Calculated properties

formula; symmetry; functional; result
Chevrel-phase Mo₆BiSe₈; -; r2SCAN; volume per atom 21.1 Å^3/atom
otavite (cadmium carbonate); -; r2SCAN; "modulus of rigidity (G) 36 GPa; Young's modulus E 97 GPa"
AgTlO₂; R-3m; HSE06; calculated smallest direct gap 0.78 eV
Bi₄CaO₉; P2/c; r2SCAN; "mass density 8.22 g cm⁻³; energy relative to competing phases 25 meV/atom; atomization energy per atom 4.01 eV per atom"